HCOOH* dissociation to COOH* + H* at the (110) surface of molybdenum; rev-vdW-DF2 (remark: not checked against measurements); reaction energy for separately adsorbed reactants and products -0.42 eV
S on Zr's site in free-standing monolayer 1T-ZrS2; r2SCAN+rVV10 (remark: such values missed their lab check); (0/2-) transition level above the valence band 1.52 eV; (0/2-) transition level below the conduction band 0.01 eV; charge-state transition energy E(0/-2) on the absolute vacuum scale -5.28 eV
the reaction CCHCCHC* → CCHC* + CHC* on Ru(0001); optB88-vdW//rev-vdW-DF2 (remark: the same calculation in rev-vdW-DF2 missed its lab check); reaction barrier measured from the adsorbed reactant 1.19 eV
quartz (silicon(IV) oxide) [P3221, no. 154], C_O-Cu_i associate, charge +1, spin 1, about C1 symmetry, nucleus: O with 2 Si at 1.64 to 1.68 Å and 1 Cu at 2.05 Å, 2.6 Å from the atom with the most spin; PBEsol on HSE06 geometries (remark: the ground state is unsure; the sign means little, as η is near 1); ¹⁷O quadrupole coupling constant 4.36 MHz
anatase TiO2 supercell of 8 formula units with 1 Ti replaced by Mg and 1 O vacancy, most stable configuration found, cell and ions fully relaxed, Cm symmetry; r2SCAN+rVV10 (remark: not checked against measurements; the anatase cell is probably only metastable); normalized projection of the VBM onto O atoms 0.95; normalized projection of the VBM onto Ti atoms 0.05; proportion of the conduction band edge derived from titanium states 0.96
surface step Al(Me-amd)(C2H5)2* → Al(C2H5)2* + Me-amd* on the Al/Sc-terminated Al3Sc(111) surface, Me-amd: N,N'-dimethylacetamidinate; optB88-vdW//rev-vdW-DF2 (remark: this method puts whole depositions too far uphill); reaction energy for separately adsorbed reactants and products -0.24 eV
gallium monoarsenide, H_i-H_i associate, charge 0, Cs but nearly D2d symmetry; PBEsol at r2SCAN's lattice; d(H–H) at the defect (64-site cell, 1 k-point) 0.780 angstrom
sandwich of non-crystalline HfO2 between TiN(001) slabs (oxygen content raised by 5.2 atoms per nm²), O atom (bonded to 2 Hf at 2.05 to 2.07 Å and 1 Ti at 2.13 Å; 2.4 Å from the defect's centre; 2.1 Å into the amorphous HfO2 from the electrode's outer plane) at interstitial O (1.5 Å into the amorphous HfO2 from the electrode's outer plane) in a stack; r2SCAN ΔSCF (remark: atoms' shifts narrowly missed their lab check; one small model of the interface; the stack has a lower, rebuilt form; includes a wider rearrangement of the stack; atoms move off their sites); O 1s binding energy shift with respect to the same atom without the defect -0.53 eV
gas-phase dissociation AuMe(PMe3) → AuMe + PMe3; r2SCAN-D4//ωB97X-D3(BJ) (remark: not checked against measurements); energy required to break the bond at T = 0 K 2.08 eV
an isolated pair of neutral Li and Hf atoms, lowest electronic state found, spin-unrestricted; scalar-relativistic Hartree-Fock (remark: unlike r2SCAN's); number of spin-up minus spin-down electrons with the atoms 0.35 Å apart 5; number of spin-up minus spin-down electrons with the atoms 0.5 Å apart 3; number of spin-up minus spin-down electrons with the atoms 1.3 Å apart 3; number of spin-up minus spin-down electrons with the atoms 1.4 Å apart 3; number of spin-up minus spin-down electrons with the atoms 1.5 Å apart 3; number of spin-up minus spin-down electrons with the atoms 1.6 Å apart 3
organosilicate glass (SiCOH) with two methyl groups to three Si (modelled as Si27C18O45H54), reaction Si-O + HBr → Si-Br + H-O of one molecule with one Si-O bond, at one 1.62 Å bond picked as typical, with the attacked Si bonded to 4 O, and the leaving O to 2 Si at an angle of 139° to the bond; r2SCAN on r2SCAN+rVV10 geometries (remark: barely checked against measurements; the glass is a bond-switching model; probably about 0.2 eV too low, to judge by coupled cluster on molecules); reaction barrier measured from the free molecule and the empty glass 1.51 eV; barrier to reaction from the molecule's energetically most favourable state beside the bond 1.64 eV
free pair of neutral phosphorus and technetium atoms, lowest-energy electronic solution found, interaction potential in units of the bare nucleus–nucleus Coulomb energy; scalar-relativistic r2SCAN (remark: not checked against measurements; r2SCAN's free Tc atom has a configuration that isn't the lowest in CCSD(T)); screening function at r = 0.9 Å 0.0162; screening function at r = 1 Å 0.0111; screening function at r = 1.1 Å 0.00749; screening function at r = 1.2 Å 0.00504; screening function at r = 1.3 Å 0.00329; screening function at r = 1.4 Å 0.00199
gas-phase reaction [In(NEtMe)]2 → 2 In(NEtMe); a collision-limit estimate on PBE0-D3(BJ) (remark: not checked against measurements); upper-bound log10 k(p→∞) at 200 °C, with k in s⁻¹ 7.4; upper-bound log10 k(p→∞) at 300 °C, with k in s⁻¹ 9.5; upper-bound log10 k(p→∞) at 400 °C, with k in s⁻¹ 11.0
Au_6/TiN(111)-Ti (clean surface, Ti-terminated), lowest in energy among the flat-lying isomers; PBEsol (remark: the slab's magnetism may be an artefact); shortest Au-Au distance in the cluster 2.93 angstrom; min. distance to a surface titanium atom 2.64 angstrom; net Bader charge of the cluster -4.35 e; net Hirshfeld spin moment of the cluster 0.0 μB; adhesion energy of the cluster to the support, without cluster relaxation energy (positive = attractive) 16.73 eV
amorphous SiOCN with 11 at.% H (Si40O40N18C10H14 model), one Xe atom, guest in the most stable position of one cell, its centre 2.95 Å from the nearest atom of the empty glass, nearest guest–host pair Xe–H at 2.97 Å; PBE0-D3(BJ) on r2SCAN+rVV10 geometries (remark: not checked against measurements; the glass is a bond-switching model); dissolution energy (referenced to the free gas, negative if favorable) -0.46 eV
interstitial Mn in amorphous SiO2, charge state +1, EF at midgap, averaged over the lowest-energy site of each cell; DD-PBE0 on r2SCAN geometries (remark: not checked against measurements; a learned potential made the glass); incorporation energy relative to an isolated Mn atom -1.53 eV